Simulation summary

compound  space group  case  functional  result
Pd1 Rh2 Ti3  P4/mmm, #123  -  HSE06  calculated band gap 0.0 eV
Co4 Ir1 Pt1(10-10) slab  P-3m1, #164  film thickness 6.8 Å  PET-OMat-S (machine-learned potential)  surface energy 2.3 J/m2